Simulation summary

C12H12N2Te2 (space group P-1), at 4 GPa; r2SCAN+D3(BJ); calculated minimum direct band gap 1.273 eV
CuN$_{2}$P (space group #122), -0.8% uniaxial deformation along [001]; r2SCAN; calculated minimum direct band gap 2.409 eV